Simulation summary

At the RPA@PBEsol level, Co2MnGa (No. 123) (P4/mmm starting geometry (form 2)) (remark: doubtful: it includes the strain energy of another functional's geometry) shows a ΔE relative to P4/mmm (form 1) of -15.59 meV atom⁻¹.